How well do first-principles methods describe GdCl3 (Cmcm)?

Density
- expt.: 4.515 g/cm³ (orthorhombic, 298 K, X-ray density)
- calculated, r2SCAN+rVV10: 4.56 g/cm³
- calculated, DFT-r2SCAN: 4.31 g/cm³